formula & space group & system & theory & heat of formation [eV per atom] \\
\hline
Hf2ZrTi2S10 & C2/m & sheet, 1 layer & rev-vdW-DF2 & -1.53 \\
Y$_{3}$IrCu$_{2}$Al$_{3}$ & P$\bar{6}$2m, hexagonal & - & DFT-r2SCAN & -0.65 \\
Ni$_{2}$AuInSb & P3m1, trigonal & - & DFT-r2SCAN & -0.16 \\
Sc$_{5}$ZrRh$_{6}$ & Cmmm, orthorhombic & - & DFT-PBEsol & -0.96 \\